DFT results

Q: What does DFT-LDA give for CaTiO3 (perovskite, 8 f.u.) with Ca-for-Ti substitution (×1) and O vacancy (×1) (stress-free P1 cell, most stable ordering found, pseudocubic frame with a ≤ b ≤ c) (remark: not checked against measurements; the cell is polar, so this may be a frozen ferroelectric's response; includes local shifts around the defects)?
A: The ionic polarization calculated from formal charges is 13.9 μC/cm2.

Task: estimate the DFT (PBEsol) result for perovskite BaTiO3 with 1 Y for Ti and 1 Ta for Ti in 8 formula units (lowest arrangement found, stress-free, space group Cm, pseudocubic axes a ≤ b ≤ c) (remark: not checked against measurements; the cell is polar, so this may be a frozen ferroelectric's response; includes local shifts around the defects).
Answer: ionic polarization calculated from formal charges 24.9 μC/cm2

Q: What does DFT (PBEsol) give for (Pb, Ta) co-doped rutile TiO2 with 1 Pb and 2 Ta on Ti sites in 8 formula units (lowest-energy arrangement identified, zero stress, space group Cm (No. 8), axes of the ideal rutile cell with a ≤ b) (remark: not checked against measurements; the cell is polar, so this may be a frozen ferroelectric's response; undoped rutile TiO2 comes out much too soft; includes local shifts around the defects)?
A: The ionic polarization calculated from formal charges is 18.8 μC/cm2.

Q: What does DFT (PBEsol) give for the perovskite polymorph of SrTiO3 ((110) film at +2% biaxial strain, space group Cc, pseudocubic axes a ≤ b) (remark: not checked against measurements; the cell is polar, so this may be a frozen ferroelectric's response; omits the quantum motion that keeps real SrTiO3 non-polar)?
A: The ionic polarization calculated from formal charges is 23.7 μC/cm2.

Q: What does DFT-LDA give for Sr4Ti3O10 (Ruddlesden-Popper) ((001) film clamped to the lattice of SrRuO3, space group Cmce, the ideal Ruddlesden-Popper cell's axes a ≤ b) (remark: not checked against measurements; functionals disagree on whether it's polar; its symmetry isn't settled)?
A: The ionic polarization calculated from formal charges is 0.0 μC/cm2.

Q: What does DFT-LDA give for Ruddlesden-Popper Sr4Ti3O10 in which La occupies 2 of the Sr sites and Al occupies 2 of the Ti sites in each 2-formula-unit cell (lowest arrangement found, stress-free, space group P1, the ideal Ruddlesden-Popper cell's axes a ≤ b) (remark: not checked against measurements; functionals disagree on whether it's polar; the cell is polar, so this may be a frozen ferroelectric's response; its symmetry isn't settled; includes local shifts around the defects)?
A: The ionic polarization calculated from formal charges is 1.3 μC/cm2.

Q: What does DFT-LDA give for perovskite SrTiO3 with 4 Sr replaced by Ca in a supercell of 8 formula units (one special quasirandom structure, (110) film biaxially strained by +2%, space group P1, pseudocubic a ≤ b) (remark: not checked against measurements; the perovskite cell's tilts and polarity may come from its cation order; for one orientation of the dopants; the cell is polar, so this may be a frozen ferroelectric's response; omits the quantum motion that keeps real SrTiO3 non-polar; includes local shifts around the defects)?
A: The ionic polarization calculated from formal charges is 28.3 μC/cm2.

Task: estimate the DFT (PBEsol) result for perovskite SrTiO3 with 3 Ba for Sr in 4 formula units (lowest arrangement found, (001) film clamped to the lattice of LaNiO3, space group P4mm, pseudocubic axes a ≤ b) (remark: not checked against measurements; for one orientation of the dopants; the cell is polar, so this may be a frozen ferroelectric's response; omits the quantum motion that keeps real SrTiO3 non-polar; includes local shifts around the defects).
Answer: ionic polarization calculated from formal charges 46.9 μC/cm2

Task: estimate the DFT (PBEsol) result for rutile TiO2 with 2 Ga_Ti and 1 V_O per 8-f.u. cell (most stable candidate in the search, (101) layer of P1 symmetry locked in plane to the SnO2 lattice, rutile prototype axes) (remark: not checked against measurements; for one orientation of the dopants; the cell is polar, so this may be a frozen ferroelectric's response; undoped rutile TiO2 comes out much too soft; includes local shifts around the defects).
Answer: ionic polarization calculated from formal charges 24.9 μC/cm2

Q: What does DFT-LDA give for a (001) SrTiO3/SrZrO3 perovskite SL (1 and 1 cation planes in turn, stress-free, space group Pc, pseudocubic axes a ≤ b) (remark: not checked against measurements; the cell is polar, so this may be a frozen ferroelectric's response; its symmetry isn't settled; omits the quantum motion that keeps real SrTiO3 non-polar)?
A: The ionic polarization calculated from formal charges is 13.7 μC/cm2.

Task: estimate the r2SCAN+rVV10 result for TiO2 in the rutile structure with La on 1 of the Ti sites and F on 1 of the O sites in 8 formula units (minimum-energy configuration among those examined, no residual stress, sp. gr. P1, rutile parent-cell axes (a ≤ b)) (remark: not checked against measurements; the rutile cell is partly reconstructed; the cell is polar, so this may be a frozen ferroelectric's response; undoped rutile TiO2 comes out much too soft; includes local shifts around the defects).
Answer: ionic polarization calculated from formal charges 4.3 μC/cm2

Q: What does DFT-LDA give for an anatase cell of 16 TiO2 units in which gadolinium replaces 2 of the titanium atoms and 1 oxygen atom is missing (lowest in energy of the arrangements tried, cell shape and volume relaxed, space group P1, parent anatase cell axes with a ≤ b) (remark: not checked against measurements; the anatase cell is probably only metastable; the cell is polar, so this may be a frozen ferroelectric's response; includes local shifts around the defects)?
A: The ionic polarization calculated from formal charges is 5.8 μC/cm2.

Task: estimate the DFT (PBEsol) result for perovskite SrHfO3 with 4 Ca for Sr in 8 formula units (one quasi-random cell, stress-free, space group Pm, pseudocubic axes a ≤ b ≤ c) (remark: not checked against measurements; the perovskite cell's tilts and polarity may come from its cation order; the cell is polar, so this may be a frozen ferroelectric's response; includes local shifts around the defects).
Answer: ionic polarization calculated from formal charges 1.8 μC/cm2

Task: estimate the DFT-LDA result for rutile TiO2 with 2 Al_Ti and 1 V_O per 8-f.u. cell (lowest-energy arrangement considered, +1% biaxial epitaxial strain, (110) film, space group Cm, No. 8, ideal rutile axes ordered a ≤ b) (remark: not checked against measurements; the cell is polar, so this may be a frozen ferroelectric's response; undoped rutile TiO2 comes out much too soft; includes local shifts around the defects).
Answer: ionic polarization calculated from formal charges 10.7 μC/cm2

Task: estimate the DFT (PBEsol) result for rutile TiO2 with 2 Al_Ti and 1 V_O per 16-f.u. cell (space group Cm, single quasi-random configuration, relaxed stress-free cell, referred to ideal rutile axes with a ≤ b) (remark: not checked against measurements; the cell is polar, so this may be a frozen ferroelectric's response; undoped rutile TiO2 comes out much too soft; includes local shifts around the defects).
Answer: ionic polarization calculated from formal charges 3.4 μC/cm2

Task: estimate the DFT (PBEsol) result for (B, Ta) co-doped rutile TiO2 with 1 B and 1 Ta on Ti sites in 8 formula units (minimum-energy configuration among those examined, no residual stress, sp. gr. P1, rutile parent-cell axes (a ≤ b)) (remark: not checked against measurements; the cell is polar, so this may be a frozen ferroelectric's response; undoped rutile TiO2 comes out much too soft; includes local shifts around the defects).
Answer: ionic polarization calculated from formal charges 24.2 μC/cm2

Task: estimate the r2SCAN+rVV10 result for TiO2 (rutile) ((111) film, +0.5% biaxial strain, space group C2/c, ideal rutile axes with a ≤ b) (remark: not checked against measurements; its symmetry isn't settled; undoped rutile TiO2 comes out much too soft).
Answer: ionic polarization calculated from formal charges 0.0 μC/cm2

Q: What does r2SCAN+rVV10 give for SrTiO3 (perovskite, 4 f.u.) with Ca-for-Ti substitution (×1) and O vacancy (×1) (stress-free monoclinic Cm phase, most stable ordering found, pseudocubic frame with a ≤ b ≤ c) (remark: not checked against measurements; the perovskite cell is partly reconstructed; an anion lies between two sites, so this means little; the cell is polar, so this may be a frozen ferroelectric's response; omits the quantum motion that keeps real SrTiO3 non-polar; includes local shifts around the defects)?
A: The ionic polarization calculated from formal charges is 33.8 μC/cm2.

Task: estimate the DFT-LDA result for a (110) SrTiO3/CaHfO3 perovskite SL (1 and 1 cation planes in turn, stress-free, space group Ccc2, pseudocubic axes a ≤ b) (remark: not checked against measurements; the cell is polar, so this may be a frozen ferroelectric's response; omits the quantum motion that keeps real SrTiO3 non-polar).
Answer: ionic polarization calculated from formal charges 25.9 μC/cm2

Task: estimate the DFT (PBEsol) result for a (100) superlattice of rutile TiO2 and HfO2 (2 and 1 cation planes in turn, stress-free, space group Pnn2, the ideal rutile cell's axes) (remark: not checked against measurements; the rutile cell can't hold a distortion that may lower it; the cell is polar, so this may be a frozen ferroelectric's response; undoped rutile TiO2 comes out much too soft).
Answer: ionic polarization calculated from formal charges 23.3 μC/cm2

Q: What does DFT (PBEsol) give for perovskite CaTiO3 with 1 La for Ca and 1 Al for Ti in 8 formula units (one quasi-random cell, stress-free, space group P1, pseudocubic axes a ≤ b ≤ c) (remark: not checked against measurements; the cell is polar, so this may be a frozen ferroelectric's response; includes local shifts around the defects)?
A: The ionic polarization calculated from formal charges is 3.1 μC/cm2.

Q: What does r2SCAN+rVV10 give for an anatase cell of 16 TiO2 units in which barium replaces 1 of the titanium atoms and 1 oxygen atom is missing (lowest in energy of the arrangements tried, cell shape and volume relaxed, space group P1, parent anatase cell axes with a ≤ b) (remark: not checked against measurements; the anatase cell is partly reconstructed; functionals disagree on whether it's polar; the cell is polar, so this may be a frozen ferroelectric's response; includes local shifts around the defects)?
A: The ionic polarization calculated from formal charges is 16.0 μC/cm2.

Q: What does DFT-LDA give for Zr-doped rutile TiO2 (6 Zr replacing Ti in 8 formula units) (space group Cm, single quasi-random configuration, relaxed stress-free cell, referred to ideal rutile axes with a ≤ b) (remark: not checked against measurements; the cell is polar, so this may be a frozen ferroelectric's response; undoped rutile TiO2 comes out much too soft; includes local shifts around the defects)?
A: The ionic polarization calculated from formal charges is 6.9 μC/cm2.

Task: estimate the DFT (PBEsol) result for a (111) SrTiO3/LaScO3 perovskite SL (P1 phase, stress-free 3/1 cation-layer sequence, a ≤ b ≤ c along the pseudocubic axes) (remark: not checked against measurements; the cell is polar, so this may be a frozen ferroelectric's response; omits the quantum motion that keeps real SrTiO3 non-polar).
Answer: ionic polarization calculated from formal charges 8.8 μC/cm2

Task: estimate the DFT-LDA result for TiO2 in the rutile structure with Dy on 1 of the Ti sites and F on 1 of the O sites in 8 formula units (lowest-energy arrangement identified, zero stress, space group Cm (No. 8), axes of the ideal rutile cell with a ≤ b) (remark: not checked against measurements; the cell is polar, so this may be a frozen ferroelectric's response; its symmetry isn't settled; undoped rutile TiO2 comes out much too soft; includes local shifts around the defects).
Answer: ionic polarization calculated from formal charges 11.1 μC/cm2

Task: estimate the DFT (PBEsol) result for a (111) SrTiO3/CaTiO3 perovskite SL (P21 phase, stress-free 1/3 cation-layer sequence, a ≤ b ≤ c along the pseudocubic axes) (remark: not checked against measurements; functionals disagree on how polar it is; the cell is polar, so this may be a frozen ferroelectric's response; omits the quantum motion that keeps real SrTiO3 non-polar).
Answer: ionic polarization calculated from formal charges 7.6 μC/cm2

Task: estimate the r2SCAN+rVV10 result for perovskite SrTiO3 with 1 Ti replaced by Hf in a supercell of 4 formula units (stress-free, space group P1, pseudocubic axes a ≤ b ≤ c) (remark: not checked against measurements; the cell is polar, so this may be a frozen ferroelectric's response; its symmetry isn't settled; omits the quantum motion that keeps real SrTiO3 non-polar; includes local shifts around the defects).
Answer: ionic polarization calculated from formal charges 9.8 μC/cm2

Q: What does DFT (PBEsol) give for perovskite SrTiO3 ((001) film clamped to the lattice of SrNbO3, space group Ima2, pseudocubic axes a ≤ b) (remark: not checked against measurements; the cell is polar, so this may be a frozen ferroelectric's response; omits the quantum motion that keeps real SrTiO3 non-polar)?
A: The ionic polarization calculated from formal charges is 31.9 μC/cm2.

Task: estimate the DFT-LDA result for TiO2 in the rutile structure with Mg on 1 of the Ti sites and F on 2 of the O sites in 16 formula units (minimum-energy configuration among those sampled, fully optimized, C2/m symmetry, axes as in undistorted rutile, ordered a ≤ b) (remark: not checked against measurements; functionals disagree on whether it's polar; the soft mode is very sensitive to the pseudopotentials; undoped rutile TiO2 comes out much too soft; includes local shifts around the defects).
Answer: ionic polarization calculated from formal charges 0.0 μC/cm2

Q: What does r2SCAN+rVV10 give for rutile TiO2 with 1 Ge for Ti in 8 formula units ((001) film at +2% biaxial strain, space group P-1, the ideal rutile cell's axes a ≤ b) (remark: not checked against measurements; functionals disagree on whether it's polar; undoped rutile TiO2 comes out much too soft; includes local shifts around the defects)?
A: The ionic polarization calculated from formal charges is 0.0 μC/cm2.

Task: estimate the DFT (PBEsol) result for a (001)-oriented anatase TiO2/HfO2 superlattice (3 and 1 cation planes in turn, stress-free, space group C2, the ideal anatase cell's axes a ≤ b) (remark: not checked against measurements; functionals disagree on whether it's polar; the cell is polar, so this may be a frozen ferroelectric's response).
Answer: ionic polarization calculated from formal charges 3.7 μC/cm2

Task: estimate the DFT-LDA result for a coherent rutile TiO2/SnO2 multilayer with periodic (101) stacking (alternating 1 and 1 cation planes, zero stress, space group Pc, ideal rutile axes) (remark: not checked against measurements; the cell is polar, so this may be a frozen ferroelectric's response; undoped rutile TiO2 comes out much too soft).
Answer: ionic polarization calculated from formal charges 10.5 μC/cm2